DFT results

compound & system & method & remark & activation barrier [eV] & reverse barrier [eV] \\
\hline
GaAs(110) clean surface & reaction In (adatom) + Ga (top layer) → In (top layer) + Ga (adatom) (an adatom's exchange into the top layer), 1.35 nm² surface cell & RPBE//r²SCAN+rVV10 & not checked against measurements & 1.44 & 0.89 \\